Computed values

When NbMo (Cmmm) is calculated with rev-vdW-DF2, the density of states within about 0.4 eV of the Fermi level is 0.656 states/eV per atom.